{"compound": "monoclinic ZrAg2Sr2S5", "space_group": "#12", "method": "PET-MAD-S 1.6 (machine-learned potential)", "volume [Å³ per atom]": 23}